{"formula": "otherwise H-covered Si(110)", "case": "band of the antisymmetric Si-H stretch of SiH2 bonded to Cl and Si (one mode per cell) at the reacting site after the step SiH2Cl2(g) → SiH2Cl* + Cl* (at two bonded surface atoms (bare Si and bare Si)), 1.3 nm² cell", "xc": "rev-vdW-DF2", "remark": "the product may have lower forms", "band position (harmonic approximation) [cm-1]": 2167}
{"formula": "alpha-quartz SiO2", "case": "B atom occupying a Si lattice site complexed with a F atom occupying an O lattice site, charge 0, C1 symmetry, local vibrational mode: the 3rd highest of 5, in a phonon gap", "xc": "RPBE at r²SCAN's lattice", "remark": "its lab check passed, but had no case like this", "harmonic wavenumber ν̃ [cm-1]": 906}